Computed values

| Compound | Space group | System | Method | Remark | Result |
|---|---|---|---|---|---|
| trimolybdenum silicide | #223 | Pt impurity, rich limits from the elemental reference phases or the onset of spontaneous vacancy formation, neglecting secondary compound phases | PBEsol on r2SCAN geometries | the same calculation in r2SCAN missed its lab check; this route is in doubt | Q (V_Mo mechanism, equilibrium, Mo-rich, from the most stable site) 5.90 eV; equilibrium activation energy Q for diffusion via Mo vacancies in the Si-rich limit, measured from its lowest-energy site 3.61 eV |
| dimolybdenum carbide | #60 | Na impurity, rich limits from the elemental reference phases or the onset of spontaneous vacancy formation, neglecting secondary compound phases | PBEsol on r2SCAN geometries | the same calculation in r2SCAN missed its lab check | Q (V_Mo mechanism, equilibrium, Mo-rich, from the most stable site) 5.69 eV; equilibrium activation energy Q for diffusion via Mo vacancies in the C-rich limit, measured from its lowest-energy site 5.39 eV |
| molybdenum monocarbide | #187 | Rh impurity, rich limits from the elemental reference phases or the onset of spontaneous vacancy formation, neglecting secondary compound phases | PBEsol on r2SCAN geometries | the same calculation in r2SCAN missed its lab check | Q (V_Mo mechanism, equilibrium, Mo-rich, from the most stable site) 9.33 eV; equilibrium activation energy Q for diffusion via Mo vacancies in the C-rich limit, measured from its lowest-energy site 8.88 eV |
| Mo₃Al | #223 | Bi impurity, rich limits from the elemental reference phases or the onset of spontaneous vacancy formation, neglecting secondary compound phases | optB86b-vdW on r2SCAN geometries | the same calculation in r2SCAN missed its lab check; this route is in doubt | Q (V_Mo mechanism, equilibrium, Mo-rich, from the most stable site) 7.23 eV; equilibrium activation energy Q for diffusion via Mo vacancies in the Al-rich limit, measured from its lowest-energy site 5.72 eV |